DFT results

[DFT-PBE] ordered In0.5Al0.5N (P-6m2): volume = 13.0 Å³ per atom
[PBE+U] La3Fe5TiO14 (P321): magnetization M = 0.22 μB/atom